crystal & space group & method & lowest q = 0 optical phonon frequency ν$_{opt}$ (minus sign if imaginary) [cm^-1] \\
\hline
Ni3V2O8 & P-1 & CHGNet 0.3.0 (machine-learned potential) & 41.52 \\